Q: What does r2SCAN+D3(BJ)-ATM give for Ru3As7P5 (space group P1)?
A: The energy of mixing from RuP4 and RuAs4 in the P-1 structure is 32.81 meV/atom.